Computed values

Crystal; Space group; System; Theory; Remark; Result
monoclinic hafnium oxide; -; lithium interstitial defect adjacent to nitrogen replacing oxygen; HSE; "N_O–Li_i(+6) may not be converged; the host may rearrange around N_O(+6); N_O(+6) may not be converged"; E_bind for Fermi level at the host's own trapped hole's level (> 0 is attractive) -0.43 eV
MgO; Fm-3m; Ga on Mg's site next to a vacancy of O; HSE; -; "E_bind for Ga_Mg⁺¹ + V_O⁺² -> (Ga_Mg–V_O)⁺³ (> 0 is attractive) -0.74 eV; E_bind for Ga_Mg⁺¹ + V_O⁺¹ -> (Ga_Mg–V_O)⁺² (> 0 is attractive) -0.28 eV; E_bind for Ga_Mg⁺¹ + V_O⁰ -> (Ga_Mg–V_O)⁺¹ (> 0 is attractive) 0.79 eV; E_bind for Ga_Mg⁰ + V_O⁰ -> (Ga_Mg–V_O)⁰ (> 0 is attractive) 1.19 eV; E_bind for Ga_Mg⁻¹ + V_O⁰ -> (Ga_Mg–V_O)⁻¹ (> 0 is attractive) 0.78 eV"